Simulation summary

Q: What does r2SCAN+rVV10 give for ordered YTe0.2Se0.8 [C2/m]?
A: The elastic stiffness C46 is -28.1 GPa.

Q: What does r2SCAN meta-GGA give for Ag4In3Sn2 [C2/m]?
A: The elastic stiffness C11 is 68.5 GPa, the elastic stiffness C12 is 48.1 GPa, the elastic stiffness C13 is 48.9 GPa, the elastic stiffness C22 is 82.1 GPa, the elastic stiffness C23 is 56.5 GPa and the elastic stiffness C33 is 75.6 GPa.

Q: What does r2SCAN meta-GGA give for Y3RhPt2Zn3 [P-62m]?
A: The elastic stiffness C11 is 148 GPa, the elastic stiffness C12 is 86.0 GPa, the elastic stiffness C13 is 94.1 GPa, the elastic stiffness C33 is 141 GPa and the elastic stiffness C44 is 42.4 GPa.

Q: What does r2SCAN+U+rVV10 give for CoRe2O8·4H2O [P-1]?
A: The elastic stiffness C11 is 40.8 GPa, the elastic stiffness C12 is 20.6 GPa, the elastic stiffness C13 is 22.2 GPa, the elastic stiffness C22 is 28.1 GPa, the elastic stiffness C23 is 15.7 GPa and the elastic stiffness C33 is 41.3 GPa.

Q: What does r2SCAN meta-GGA give for SrEu2NpO6 [C2/m]?
A: The elastic stiffness C46 is 10.9 GPa.

Q: What does r2SCAN meta-GGA give for In3La [P63/mmc]?
A: The elastic stiffness C11 is 79.9 GPa, the elastic stiffness C12 is 36.3 GPa, the elastic stiffness C13 is 43.3 GPa, the elastic stiffness C33 is 102 GPa and the elastic stiffness C44 is 41.9 GPa.

Task: estimate the r2SCAN meta-GGA result for Al3Cu2HfPdZr2 [Amm2].
Answer: elastic stiffness C11 209 GPa, elastic stiffness C12 108 GPa, elastic stiffness C13 106 GPa, elastic stiffness C22 229 GPa, elastic stiffness C23 83.7 GPa and elastic stiffness C33 227 GPa

Q: What does r2SCAN+rVV10 give for CdTe [P63/m]?
A: The elastic stiffness C11 is 37.3 GPa, the elastic stiffness C12 is 23.8 GPa, the elastic stiffness C13 is 25.6 GPa, the elastic stiffness C33 is 47.9 GPa and the elastic stiffness C44 is 5.3 GPa.